Computed values

Task: estimate the LAK on r2SCAN geometries result for an In atom (bonded to 6 O at 2.12 to 2.41 Å) in In-Ga-Zn oxide (amorphous, 2:1:1 metal atomic ratio) (defect-free, melt-quenched sample 4) (remark: such values missed their lab check, which had only other elements; a learned potential made the glass; the sign means little, as η is near 1).
Answer: nuclear quadrupole interaction constant C_Q(¹¹⁵In) 132 MHz

Task: estimate the HSE06 on r2SCAN geometries result for an In atom (bonded to 5 O and 1 H; to 5 O without the defect; 2.07 Å from the defect) at interstitial H (charge -1; as H on metal; nearest metals Zn at 1.7 Å, In at 2.1 Å, Ga at 2.2 Å, In at 3.2 Å and In at 3.7 Å) in In-Ga-Zn oxide (amorphous, 4:1:1 metal atomic ratio) (remark: such values missed their lab check, which had only other elements; a learned potential made the glass; usually not the lowest form at this charge; includes a lasting rearrangement of the glass).
Answer: nuclear quadrupole interaction constant C_Q(¹¹⁵In) -456 MHz

Q: What does LAK on r2SCAN geometries give for an In atom (bonded to 6 O; 3.91 Å from the defect) at an O vacancy holding two H (charge 0; as two H on metals; the missing O was bonded to 2 In and 1 Zn; nearest metals In at 2.1 Å, In at 2.1 Å, Zn at 2.2 Å, In at 3.2 Å and Zn at 3.2 Å) in In-Ga-Zn oxide (amorphous, 5:1:3 metal atomic ratio) (remark: such values missed their lab check, which had only other elements; a learned potential made the glass)?
A: The nuclear quadrupole interaction constant C_Q(¹¹⁵In) is -225 MHz.

Task: estimate the HSE06 on r2SCAN geometries result for an In atom (bonded to 5 O; 3.29 Å from the defect) at interstitial H (charge -1; as a hydroxyl; nearest metals Zn at 2.4 Å, In at 2.6 Å, In at 2.6 Å, In at 3.0 Å and In at 3.0 Å) in In-Ga-Zn oxide (amorphous, 4:2:3 metal atomic ratio) (remark: such values missed their lab check, which had only other elements; a learned potential made the glass; it may ionize in a larger cell; metals trap two of the electrons, and in HSE06 such forms are almost never as stable as charge +1; includes a lasting rearrangement of the glass).
Answer: nuclear quadrupole interaction constant C_Q(¹¹⁵In) 102 MHz

Task: estimate the r2SCAN with semicore states result for an In atom (bonded to 6 O at 2.06 to 2.52 Å) in amorphous In2O3 (defect-free, quenched sample 4) (remark: such values missed their lab check, which had only other elements; a learned potential made the glass).
Answer: nuclear quadrupole interaction constant C_Q(¹¹⁵In) -201 MHz

Q: What does LAK on r2SCAN geometries give for an In atom (bonded to 5 O at 2.00 to 2.17 Å) in amorphous In-Ga-Zn oxide (In:Ga:Zn = 10:1:1) (defect-free, quenched sample 1) (remark: such values missed their lab check, which had only other elements; a learned potential made the glass; the sign means little, as η is near 1)?
A: The nuclear quadrupole interaction constant C_Q(¹¹⁵In) is -196 MHz.

Task: estimate the LAK on r2SCAN geometries result for an In atom (bonded to 6 O at 2.11 to 2.28 Å) in InGaZnO$_4$ with an amorphous structure (defect-free, melt-quenched sample 5) (remark: such values missed their lab check, which had only other elements; a learned potential made the glass).
Answer: nuclear quadrupole interaction constant C_Q(¹¹⁵In) -147 MHz

Task: estimate the HSE06 on r2SCAN geometries result for an In atom (bonded to 6 O; to 5 O without the defect; 2.66 Å from the defect) at interstitial H (charge -1; as a hydroxyl; nearest metals Zn at 2.2 Å, In at 2.4 Å, In at 2.6 Å, In at 2.7 Å and Ga at 3.0 Å) in amorphous In-Ga-Zn oxide (In:Ga:Zn = 3:1:2) (remark: such values missed their lab check, which had only other elements; a learned potential made the glass; metals trap two of the electrons, and in HSE06 such forms are almost never as stable as charge +1).
Answer: nuclear quadrupole interaction constant C_Q(¹¹⁵In) 171 MHz

Task: estimate the LAK on r2SCAN geometries result for an In atom (bonded to 5 O at 2.07 to 2.28 Å) in In-Ga-Zn oxide (amorphous, 2:3:1 metal atomic ratio) (defect-free, melt-quenched sample 2) (remark: such values missed their lab check, which had only other elements; a learned potential made the glass).
Answer: nuclear quadrupole interaction constant C_Q(¹¹⁵In) 232 MHz

Task: estimate the LAK on r2SCAN geometries result for an In atom (bonded to 5 O; 3.59 Å from the defect) at interstitial H (charge -1; as a hydroxyl; nearest metals Zn at 2.3 Å, Zn at 2.5 Å, Zn at 2.6 Å, In at 2.9 Å and Zn at 2.9 Å) in In-Ga-Zn oxide (amorphous, 1:1:2 metal atomic ratio) (remark: such values missed their lab check, which had only other elements; a learned potential made the glass; it may ionize in a larger cell; metals trap two of the electrons, and in HSE06 such forms are almost never as stable as charge +1; includes a lasting rearrangement of the glass).
Answer: nuclear quadrupole interaction constant C_Q(¹¹⁵In) 233 MHz

Q: What does r²SCAN give for an In atom (bonded to 6 O; 3.78 Å from the defect) at an O vacancy holding one H (charge -1; as H on metal; the missing O was bonded to 3 In and 1 Ga; nearest metals Ga at 2.3 Å, In at 2.3 Å, In at 2.4 Å, In at 2.5 Å and Zn at 3.1 Å) in amorphous In-Ga-Zn oxide (In:Ga:Zn = 1:2:1) (remark: such values missed their lab check, which had only other elements; a learned potential made the glass; it may ionize in a larger cell; metals trap two of the electrons, and in HSE06 such forms are almost never as stable as charge +1; includes a lasting rearrangement of the glass; the sign means little, as η is near 1)?
A: The nuclear quadrupole interaction constant C_Q(¹¹⁵In) is 216 MHz and the EFG asymmetry parameter η is 0.92.

Task: estimate the HSE06 on r2SCAN geometries result for an In atom (bonded to 4 O; to 5 O without the defect; 2.69 Å from the defect) at an O vacancy (charge +2; the missing O was bonded to 3 In and 1 Zn; nearest metals In at 2.3 Å, Zn at 2.5 Å, In at 2.7 Å, In at 3.2 Å and In at 3.3 Å) in a-InZnO (In:Zn = 1:2) (remark: such values missed their lab check, which had only other elements; a learned potential made the glass).
Answer: nuclear quadrupole interaction constant C_Q(¹¹⁵In) -280 MHz

Q: What does r²SCAN give for an In atom (bonded to 5 O; 3.86 Å from the defect) at an O vacancy holding two H (charge +2; as one H on metal and a hydroxyl; the missing O was bonded to 4 Ga; nearest metals Ga at 1.8 Å, Ga at 2.0 Å, Ga at 2.2 Å, Ga at 2.2 Å and Ga at 3.3 Å) in a-InGaO (In:Ga = 1:2) (remark: such values missed their lab check, which had only other elements; a learned potential made the glass)?
A: The nuclear quadrupole interaction constant C_Q(¹¹⁵In) is -232 MHz and the EFG asymmetry parameter η is 0.46.

Q: What does r2SCAN with semicore states give for an In atom (bonded to 6 O at 2.18 to 2.31 Å) in a-InZnO (In:Zn = 1:3) (defect-free, melt-quenched sample 1) (remark: such values missed their lab check, which had only other elements; a learned potential made the glass)?
A: The nuclear quadrupole interaction constant C_Q(¹¹⁵In) is 161 MHz.

Q: What does r²SCAN give for an In atom (bonded to 5 O; 2.93 Å from the defect) at an O vacancy (charge 0; the missing O was bonded to 1 In, 1 Ga and 2 Zn; nearest metals Zn at 1.6 Å, Ga at 1.8 Å, Zn at 1.8 Å, In at 2.9 Å and Zn at 3.4 Å) in In-Ga-Zn oxide (amorphous, 2:1:2 metal atomic ratio) (remark: such values missed their lab check, which had only other elements; a learned potential made the glass)?
A: The nuclear quadrupole interaction constant C_Q(¹¹⁵In) is 268 MHz and the EFG asymmetry parameter η is 0.65.

Q: What does LAK on r2SCAN geometries give for an In atom (bonded to 5 O; to 6 O without the defect; 2.58 Å from the defect) at an O vacancy (charge +2; the missing O was bonded to 3 In and 1 Ga; nearest metals In at 2.2 Å, Ga at 2.3 Å, In at 2.5 Å, In at 2.6 Å and Ga at 3.8 Å) in a-InGaO (In:Ga = 1:1) (remark: such values missed their lab check, which had only other elements; a learned potential made the glass)?
A: The nuclear quadrupole interaction constant C_Q(¹¹⁵In) is 262 MHz.

Q: What does HSE06 on r2SCAN geometries give for an In atom (bonded to 6 O; 3.80 Å from the defect) at interstitial H (charge +1; as a hydroxyl; nearest metals Ga at 2.4 Å, In at 2.5 Å, Ga at 2.5 Å, In at 2.6 Å and In at 3.3 Å) in a-InGaO (In:Ga = 3:1) (remark: such values missed their lab check, which had only other elements; a learned potential made the glass)?
A: The nuclear quadrupole interaction constant C_Q(¹¹⁵In) is -258 MHz.

Task: estimate the LAK on r2SCAN geometries result for an In atom (bonded to 5 O; 3.28 Å from the defect) at an O vacancy (charge +2; the missing O was bonded to 1 In and 2 Ga; nearest metals Ga at 2.1 Å, In at 2.4 Å, Ga at 2.6 Å, In at 3.3 Å and In at 3.3 Å) in a-InGaO (In:Ga = 2:1) (remark: such values missed their lab check, which had only other elements; a learned potential made the glass).
Answer: nuclear quadrupole interaction constant C_Q(¹¹⁵In) 220 MHz

Q: What does r²SCAN give for an In atom (bonded to 5 O; to 6 O without the defect; 3.45 Å from the defect) at an O vacancy (charge 0; the missing O was bonded to 1 In, 1 Ga and 1 Zn; nearest metals Zn at 1.5 Å, Ga at 1.7 Å, In at 2.7 Å, Zn at 3.2 Å and Zn at 3.4 Å) in In-Ga-Zn oxide (amorphous, 5:1:6 metal atomic ratio) (remark: such values missed their lab check, which had only other elements; a learned potential made the glass; it may ionize in a larger cell; the sign means little, as η is near 1)?
A: The nuclear quadrupole interaction constant C_Q(¹¹⁵In) is 205 MHz and the EFG asymmetry parameter η is 0.94.

Task: estimate the r²SCAN result for an In atom (bonded to 5 O; to 6 O without the defect; 3.43 Å from the defect) at interstitial H (charge -1; as H on metal; nearest metals In at 1.9 Å, In at 2.0 Å, In at 2.8 Å, In at 3.1 Å and In at 3.4 Å) in In-Ga-Zn oxide (amorphous, 2:2:1 metal atomic ratio) (remark: such values missed their lab check, which had only other elements; a learned potential made the glass; usually not the lowest form at this charge; the sign means little, as η is near 1).
Answer: nuclear quadrupole interaction constant C_Q(¹¹⁵In) -253 MHz and EFG asymmetry parameter η 0.99

Task: estimate the HSE06 on r2SCAN geometries result for an In atom (bonded to 5 O; 3.87 Å from the defect) at an O vacancy (charge 0; the missing O was bonded to 1 Ga and 3 Zn; nearest metals Zn at 1.5 Å, Ga at 1.5 Å, Zn at 2.0 Å, Zn at 2.3 Å and Zn at 3.4 Å) in In-Ga-Zn oxide (amorphous, 1:3:6 metal atomic ratio) (remark: such values missed their lab check, which had only other elements; a learned potential made the glass).
Answer: nuclear quadrupole interaction constant C_Q(¹¹⁵In) 183 MHz

Task: estimate the r²SCAN result for an In atom (bonded to 5 O; 3.30 Å from the defect) at an O vacancy holding two H (charge +2; as one H on metal and a hydroxyl; the missing O was bonded to 2 In and 2 Zn; nearest metals In at 2.0 Å, Zn at 2.2 Å, In at 2.4 Å, Zn at 2.7 Å and Zn at 3.1 Å) in In-Ga-Zn oxide (amorphous, 3:1:1 metal atomic ratio) (remark: such values missed their lab check, which had only other elements; a learned potential made the glass).
Answer: nuclear quadrupole interaction constant C_Q(¹¹⁵In) -279 MHz and EFG asymmetry parameter η 0.79

Task: estimate the LAK on r2SCAN geometries result for an In atom (bonded to 5 O at 2.08 to 2.24 Å) in amorphous In-Zn oxide (In:Zn = 1:1) (defect-free, quenched sample 3) (remark: such values missed their lab check, which had only other elements; a learned potential made the glass).
Answer: nuclear quadrupole interaction constant C_Q(¹¹⁵In) 292 MHz